Calculated properties

monoclinic C₃Mn₄Nb₂Zn₃ (space group C2/c); r2SCAN meta-GGA; C 2p orbital occupancy per atom: 3.4; mean energy of the filled carbon 2p states measured from the Fermi level: -4.76 eV
monoclinic Ag₂PtSr₆ (space group P2₁/c); r2SCAN meta-GGA; Pt 5d orbital occupancy per atom: 9.6; mean energy of the filled platinum 5d states measured from the Fermi level: -3.17 eV; Ag 4d orbital occupancy per atom: 9.9; mean energy of the filled silver 4d states measured from the Fermi level: -4.92 eV
La3RhIr (space group C2/m); r2SCAN meta-GGA; Ir 5d orbital occupancy per atom: 8.0; mean energy of the filled iridium 5d states measured from the Fermi level: -2.67 eV
La(SeO3)2 (space group P21/c); r2SCAN meta-GGA; La 5d orbital occupancy per atom: 1.1; occupied La 5d band center relative to the valence band maximum: -3.26 eV; La 4f orbital occupancy per atom: 0.2; occupied La 4f band center relative to the valence band maximum: -2.11 eV; Se 4p orbital occupancy per atom: 2.0; occupied Se 4p band center relative to the valence band maximum: -4.75 eV